Computed values

* orthorhombic BePO2F3 (I2_12_12_1): DD-r²SCANH theoretical band gap Eg 12.8 eV
* Li3P7 (R3m): r2SCAN meta-GGA theoretical band gap Eg 2.1 eV
* tetragonal RbBr2Cl (P4mm): r²SCAN+rVV10 theoretical band gap Eg 1.8 eV
* rhombohedral Zn2P2Se6 (R-3): HSE06 hybrid DFT theoretical band gap Eg 2.2 eV